Calculated properties

compound, symmetry, system, theory, remark, result, experiment
BaCu₂AlS₄, I4̄2m, -, TPSS, -, D(E) averaged from about 0.2 eV below to about 0.2 eV above EF 0.487 states/eV per atom, -
Ti₂MoAl, P4/mmm, -, GGA-PBEsol, -, "C13 99.74 GPa; C33 210.6 GPa; C44 53.18 GPa; unscreened plasma energy averaged over polarisation directions 4.213 eV; ab-plane unscreened plasma frequency 4.534 eV; ħω_p,c 3.484 eV", -
Cs₂VI₃F, Immm, +2% [010] uniaxial strain, GGA-PBEsol, -, net spin moment 0.43 Bohr magnetons per atom, -
K₄H₂ClBr, P2/m, "under biaxial strain of +3% in the (001) plane, other dimensions fixed", r²SCAN, -, frequency of the lowest Γ-point optical mode (negative values denote imaginary frequencies) 53.57 1/cm, -
kesterite Cu₂ZnSiTe₄, -, -, MS0, -, "calculated direct gap Eg,dir 0.868 eV", "Cu2ZnSiTe4 (stannite, I-42m): band gap = 1.47 eV (300 K, direct)"
Mg2CdHgTe4, P3m1, +2% biaxial strain in the (0001) plane, SevenNet-l3i5+D3(BJ) (machine-learned potential), without LO-TO splitting, highest-frequency Γ mode without LO–TO splitting 237 1/cm, -
NbMo₂, P4/mmm, -, PET-OMat-S (machine-learned potential), -, C44 63.08 GPa; Poisson's ratio from the Hill-averaged bulk and shear moduli 0.339; longitudinal wave speed cL in a polycrystal 5.909 km s⁻¹; transverse acoustic velocity vT in polycrystalline form 2.913 km s⁻¹; Debye characteristic temperature from elastic data 382.2 K, -
Al₂PAsO₈, Cmmm, shear strain of +3.6% between the [001] and [100] directions, HSE, -, calculated band-gap energy 4.12 eV, -
Hf2CO, P4/nmm, -, SevenNet-0 (machine-learned potential), -, bulk modulus 201 GPa, -
MgScZr₂, P4mm, -, HSE, -, calculated band-gap energy 0.00 eV, -
MgAl₂F₈, C2/m, -, PET-MAD-S 1.6+D3(BJ) (machine-learned potential), -, E_f -3.73 eV/atom, -
ordered Cd₀.₂Zn₀.₈O, C2/m, in the unit cell of MgZn₄O₅, DD-RSH-CAM, -, calculated band-gap energy 3.76 eV, -
WCuAl4, P4/mmm, -, r²SCAN, -, crystallographic density Dx 5.770 g/cm³; mean distance to the closest neighbouring atom 2.513 angstrom; lattice constant a 3.954 angstrom; length of lattice vector c 6.541 angstrom; mean W-site bond distance (CN = 8) 2.649 angstrom, -
YZn₄Ag, F4̄3m, in the unit cell of YPd₄Ag, r²SCAN, -, calculated band-gap energy 0.00 eV, -
GaAl₃As₃Sb, P3m1, -, GGA-PBEsol, -, bulk modulus 65 GPa, -
CsPdBr3, C2/m, +1.5% biaxial strain in the (100) plane, r²SCAN, -, lattice constant a 7.380 angstrom; lattice constant b 11.03 angstrom; length of lattice vector c 9.400 angstrom; crystallographic density Dx 4.181 g/cm³; mean distance to the closest neighbouring atom 2.672 angstrom; minimum first-shell coordination distance d_min of Br 2.429 angstrom, -